Calculated properties

Interstitial H next to an In vacancy defect (H$_\text{i}$–Vac$_\text{In}$) in monoclinic InGaZnO$_{4}$ (IGZO) (P2/m, monoclinic) (ordered cation arrangement, at the In site with 6 O nearest neighbours, mean distance 2.19 Å, net magnetization 2 μB in charge state +2 and 1 μB in charge state +1) was studied in DD-r2SCAN (remark: the same atoms are lower as another defect), where its transition level above valence band (+2/+1) equals 1.29 eV and its transition level below conduction band (+2/+1) equals 2.79 eV.

Interstitial Ag in ScAl7N8 (Cm) (an ordered alloy) was studied in DD-RSH-CAM (remark: a lower state may be missing; not converged with the cell's size; less sure for a partly filled d or f shell; this method missed its lab check), where its transition level above valence band (+1/-1) equals 5.14 eV and its transition level below conduction band (+1/-1) equals 0.87 eV.

Ga on Ge's site next to Si on Ge's site in rutile GeO2 (P42/mnm) (in its lowest form at each charge) was studied in DD-r2SCAN (remark: not checked against measurements), where its transition level above valence band (0/-1) equals 0.96 eV, its pressure coefficient of the transition level's height above the valence band (0/-1) equals -6 meV/GPa and its pressure coefficient of the transition level's depth below the conduction band (0/-1) equals 58 meV/GPa.

1T-SnSe$_{2}$ (monolayer, free-standing), defect: Pd adatom was studied in DFT-HSE06 (remark: depends on the cell's size; the adatom has sunk in, nearly as a split interstitial; the defect holds the carrier little better than the perfect sheet does; such values missed their lab check), where its transition level above valence band (+2/+1) equals -0.40 eV, its transition level below conduction band (+2/+1) equals 1.92 eV and its transition level relative to the vacuum level (+2/+1) equals -6.98 eV.

Within dielectric-dependent range-separated hybrid r2SCAN, substitutional Si at the B site with an adjacent H adatom in a freestanding h-BN monolayer (remark: a charge is only barely stable; such values missed their lab check) is found to have a transition level above valence band (+1/0) of 0.05 eV and a transition level relative to the vacuum level (+1/0) of -7.79 eV.

Interstitial Pt (Pt$_\text{i}$) in α-alumina (R$\bar{3}$c, rhombohedral) (μ$_{tot}$(q = 0) = 0 μB, μ$_{tot}$(q = -1) = 1 μB, q = 0 in a metastable atomic configuration) was studied in DFT-r2SCAN (remark: one charge is never the lowest (negative U); this method missed its lab check), where its transition level above valence band (0/-1) equals 5.40 eV and its transition level below conduction band (0/-1) equals 1.75 eV.

A Fe substitutional (Fe$_\text{C}$) in cubic diamond (carbon) (lowest-energy configuration for each charge state) was studied in DFT-HSE06, where its transition level above valence band (+1/0) equals 0.36 eV, its pressure coefficient of the transition level's height above the valence band (+1/0) equals -1 meV/GPa and its pressure coefficient of the transition level's depth below the conduction band (+1/0) equals 7 meV/GPa.

Within DFT-HSE06, interstitial O in Zn4SeS3 (P-43m) (an ordered alloy) (remark: a lower state may be missing; the host's gap may be too narrow; this method missed its lab check) is found to have a transition level above valence band (0/-2) of 1.89 eV and a transition level below conduction band (0/-2) of 1.14 eV.

A Sn vacancy defect next to a substitutional Nb impurity at the Sn site (Vac$_\text{Sn}$–Nb$_\text{Sn}$) in cassiterite (tin dioxide) (lowest-energy configuration for each charge state) was studied in DFT-HSE06 (remark: not checked against measurements), where its transition level above valence band (-2/-3) equals 2.10 eV, its pressure coefficient of the transition level's height above the valence band (-2/-3) equals 7 meV/GPa and its pressure coefficient of the transition level's depth below the conduction band (-2/-3) equals 48 meV/GPa.

Within r2SCAN with HSE06 band edges, a substitutional Be impurity at the Ta site (Be$_\text{Ta}$) in anosovite-type tantalum(V) nitride (8f position, CN = 6 (N), average neighbour distance 2.09 Å) (remark: a charge may not be stable) is found to have a transition level above valence band (+1/-3) of 1.20 eV and a transition level below conduction band (+1/-3) of 1.07 eV.

A substitutional B impurity at the O site (B$_\text{O}$) in B-tantalum pentoxide (C2/c, monoclinic) (8f position, CN = 2 (Ta), average neighbour distance 1.92 Å) was studied in G0W0@r2SCAN + r2SCAN relaxation energies (remark: a charge may not be stable; the host's gap is unsure; the carriers probably lie mostly on the host's atoms; a doubtful quasiparticle; not converged with the cell's size; not checked against measurements), where its transition level above valence band (-2/-3) equals 4.91 eV.

Within DD-RSH-CAM + a hydrogenic model with r2SCAN's band mass, a substitutional Sn impurity at the Bi site (Sn$_\text{Bi}$) in monoclinic BiSbTe$_{3}$ (P2/m, monoclinic) (chemically ordered alloy) (remark: an unsure finite-size correction; spin-orbit coupling matters here, and is left out; this method missed its lab check) is found to have a transition level above valence band (0/-1) of 0.00 eV and a transition level below conduction band (0/-1) of 0.47 eV.